Calculated properties

compound & symmetry & case & theory & remark & result \\
\hline
TiN & P-62m & - & LAK & - & average DOS within approximately ±0.4 eV of the Fermi level 0.645 states/eV per atom \\
Fe2 Mn2 Ni5 Pd1 & Pmmm, no. 47 & - & r2SCAN & doubtful: the cell and its end members may not have kept one structure & mixing energy relative to Fe4PdNi5 and Mn4PdNi5 in the Pmmm structure 37.22 meV per atom \\
C15 N1 Ta8 Ti8 & Fmm2, no. 42 & - & r2SCAN & - & lattice parameter along the a axis 8.783 Å; lattice constant b 8.787 Å; c-axis lattice parameter 17.60 Å \\
F4 Na1 V1 & P2_1/c, no. 14 & Cl dopant on a F site (site 3 of 4), 1 in 32 & HSE06 & - & calculated occupied-unoccupied gap 3.153 eV; net spin magnetic moment per cell 16 μ_B; largest atomic spin magnetic moment 1.636 μ_B \\